Computed values

HfSiO4 in I41/amd, Si on Hf's site next to interstitial H, charge +2, spin 1/2, about C1 symmetry, nucleus: O with 1 Si at 1.58 Å, 1 H at 1.81 Å and 1 Hf at 2.10 Å, 2.55 Å from the atom with the most spin by PBEsol on HSE06 geometries => isotropic part of the ¹⁷O hyperfine tensor -8.16 MHz, anisotropic part b of the ¹⁷O hyperfine interaction (A∥ = a_iso + 2b) -16.7 MHz, oxygen-17 quadrupole coupling constant (QCC) -2.19 MHz, Voronoi spin population of the atom 0.105 electrons
β-Ga2O3, Li-Fe pair (Li_Ga–Fe_Ga), charge +1, spin 3, on the Ga site with 4 O at a mean 1.84 Å and the Ga site with 6 O at a mean 2.00 Å, about C1 symmetry, nucleus: O with 2 Ga at 1.89 to 2.01 Å and 1 Li at 1.92 Å, 3.54 Å from the atom with the most spin by PBEsol on HSE06 geometries (remark: not a gapped ground state in this method) => isotropic part of the ¹⁷O hyperfine tensor -5.74 MHz, anisotropic part b of the ¹⁷O hyperfine interaction (A∥ = a_iso + 2b) -15.8 MHz, oxygen-17 quadrupole coupling constant (QCC) -7.79 MHz, Voronoi spin population of the atom 0.625 electrons
monoclinic ZrO2 in No. 14, Nb-N pair (Nb_Zr–N_O), charge -1, spin 1/2, on the O site with 4 Zr at a mean 2.21 Å, about C1 symmetry, nucleus: O with 3 Zr at 2.13 to 2.25 Å and 1 Nb at 2.28 Å, 2.28 Å from the atom with the most spin by PBEsol on HSE06 geometries => isotropic part of the ¹⁷O hyperfine tensor -0.51 MHz, anisotropic part b of the ¹⁷O hyperfine interaction (A∥ = a_iso + 2b) -2.91 MHz, oxygen-17 quadrupole coupling constant (QCC) 0.64 MHz, Voronoi spin population of the atom 0.025 electrons
monoclinic HfO2, Ti-Si pair (Ti_Hf–Si_Hf), charge -1, spin 1/2, about C1 symmetry, nucleus: O with 1 Ti at 2.07 Å and 3 Hf at 2.17 to 2.26 Å, 2.07 Å from the atom with the most spin by PBEsol on HSE06 geometries => isotropic part of the ¹⁷O hyperfine tensor 2.85 MHz, anisotropic part b of the ¹⁷O hyperfine interaction (A∥ = a_iso + 2b) -1.46 MHz, Voronoi spin population of the atom 0.010 electrons
alpha-Al2O3 in No. 167, Si-Cl pair (Si_Al–Cl_O), charge +1, spin 1/2, about C1 symmetry, nucleus: O with 1 Si at 1.72 Å and 3 Al at 1.89 to 2.15 Å, 1.72 Å from the atom with the most spin by PBEsol on HSE06 geometries (remark: this charge is never the stable one) => isotropic part of the ¹⁷O hyperfine tensor -73.2 MHz, anisotropic part b of the ¹⁷O hyperfine interaction (A∥ = a_iso + 2b) -6.61 MHz, Voronoi spin population of the atom 0.045 electrons
quartz (SiO2) in No. 154, S-Ge pair (S_O–Ge_Si), charge +1, spin 1/2, about C1 symmetry, nucleus: O with 2 Si at 1.62 Å, 2.88 Å from the atom with the most spin by HSE => isotropic part of the ¹⁷O hyperfine tensor -11.8 MHz, anisotropic part b of the ¹⁷O hyperfine interaction (A∥ = a_iso + 2b) -4.69 MHz, oxygen-17 quadrupole coupling constant (QCC) -5.22 MHz, quadrupolar asymmetry parameter ηQ 0.30, Voronoi spin population of the atom 0.028 electrons, PAW-sphere s spin population of the atom 0.002 electrons
cubic Y2O3, Sc on the Y site (Sc_Y), charge +1, spin 1/2, on the Y site with 6 O at a mean 2.28 Å, about C1 symmetry, nucleus: O with 1 Sc at 2.18 Å and 3 Y at 2.27 to 2.38 Å, 2.85 Å from the atom with the most spin by HSE => isotropic part of the ¹⁷O hyperfine tensor -7.71 MHz, anisotropic part b of the ¹⁷O hyperfine interaction (A∥ = a_iso + 2b) -10.3 MHz, oxygen-17 quadrupole coupling constant (QCC) 1.38 MHz, quadrupolar asymmetry parameter ηQ 0.75, Voronoi spin population of the atom 0.060 electrons, PAW-sphere s spin population of the atom 0.001 electrons
rutile TiO2 in P42/mnm, Mg on Ti's site next to interstitial H, charge 0, spin 1/2, about C1 symmetry, nucleus: O with 3 Ti at 1.93 to 1.98 Å, 2.69 Å from the atom with the most spin by r²SCAN on HSE06 geometries (remark: this charge is never the stable one; in a test radical the isotropic part was over 25% off the all-electron value) => isotropic part of the ¹⁷O hyperfine tensor -5.46 MHz, anisotropic part b of the ¹⁷O hyperfine interaction (A∥ = a_iso + 2b) -5.27 MHz
hexagonal La2O3 in No. 164, Y-Sr pair (Y_La–Sr_La), charge 0, spin 1/2, about C1 symmetry, nucleus: O with 1 Y at 2.42 Å, 1 O at 2.49 Å, 3 La at 2.66 to 2.93 Å and 1 Sr at 2.72 Å, with the most spin by PBEsol on HSE06 geometries (remark: a lower, rearranged state exists) => isotropic part of the ¹⁷O hyperfine tensor -27.9 MHz, anisotropic part b of the ¹⁷O hyperfine interaction (A∥ = a_iso + 2b) -68.3 MHz, oxygen-17 quadrupole coupling constant (QCC) -7.88 MHz, Voronoi spin population of the atom 0.477 electrons
zinc-blende BN, vacancy-O pair (V_B–O_N), charge 0, spin 1, about C3v symmetry, nucleus: O with 3 B at 1.53 Å, part of the defect, 2.8 Å from the atom with the most spin by PBEsol on HSE06 geometries => isotropic part of the ¹⁷O hyperfine tensor 2.17 MHz, anisotropic part b of the ¹⁷O hyperfine interaction (A∥ = a_iso + 2b) 0.07 MHz, oxygen-17 quadrupole coupling constant (QCC) 7.99 MHz, Voronoi spin population of the atom 0.006 electrons
rutile GeO2 in P42/mnm, Ga on Ge's site next to Ga on Ge's site, charge 0, spin 1, about Cs symmetry, nucleus: O with 2 Ge at 1.86 to 1.87 Å and 1 Ga at 1.94 Å, 2.71 Å from the atom with the most spin, mean of 2 alike by HSE => isotropic part of the ¹⁷O hyperfine tensor -1.90 MHz, anisotropic part b of the ¹⁷O hyperfine interaction (A∥ = a_iso + 2b) -2.35 MHz, oxygen-17 quadrupole coupling constant (QCC) 7.27 MHz, quadrupolar asymmetry parameter ηQ 0.15, Voronoi spin population of the atom 0.031 electrons, PAW-sphere s spin population of the atom 0.001 electrons
InGaZnO4 in No. 10, Li-Li pair (Li_Zn–Li_Zn), Ga and Zn ordered in rows, charge -1, spin 1/2, about Cs symmetry, nucleus: O with 2 Ga at 1.86 to 2.12 Å and 2 Zn at 2.03 Å, 2.67 Å from the atom with the most spin by PBEsol on HSE06 geometries => isotropic part of the ¹⁷O hyperfine tensor -0.01 MHz, anisotropic part b of the ¹⁷O hyperfine interaction (A∥ = a_iso + 2b) -9.78 MHz, oxygen-17 quadrupole coupling constant (QCC) -2.57 MHz, Voronoi spin population of the atom 0.056 electrons
HfZrO4 in No. 7, Y-W pair (Y_Zr–W_Hf), polar orthorhombic phase, Hf and Zr in alternate (001) planes, charge -1, spin 1, about C1 symmetry, nucleus: O with 1 W at 2.10 Å, 2 Zr at 2.15 to 2.30 Å and 1 Hf at 2.22 Å, 2.1 Å from the atom with the most spin by r²SCAN on HSE06 geometries (remark: in a test radical the isotropic part was over 25% off the all-electron value) => isotropic part of the ¹⁷O hyperfine tensor -2.17 MHz, anisotropic part b of the ¹⁷O hyperfine interaction (A∥ = a_iso + 2b) 1.60 MHz
MgO, vacancy-B pair (V_O–B_Mg), charge +2, spin 1/2, about Cs symmetry, nucleus: O with 6 Mg at 2.08 to 2.13 Å, 2.08 Å from the atom with the most spin, mean of 2 alike by HSE => isotropic part of the ¹⁷O hyperfine tensor -19.3 MHz, anisotropic part b of the ¹⁷O hyperfine interaction (A∥ = a_iso + 2b) -3.36 MHz, oxygen-17 quadrupole coupling constant (QCC) -0.46 MHz, quadrupolar asymmetry parameter ηQ 0.85, Voronoi spin population of the atom 0.023 electrons, PAW-sphere s spin population of the atom 0.002 electrons
zinc-blende InP in F-43m, O on P's site next to O on P's site, charge +1, spin 1/2, about Cs symmetry, nucleus: O with 3 In at 2.21 Å, part of the defect, 3.05 Å from the atom with the most spin by r²SCAN on HSE06 geometries (remark: this charge is never the stable one; in a test radical the isotropic part was over 25% off the all-electron value) => isotropic part of the ¹⁷O hyperfine tensor -48.9 MHz, anisotropic part b of the ¹⁷O hyperfine interaction (A∥ = a_iso + 2b) -5.74 MHz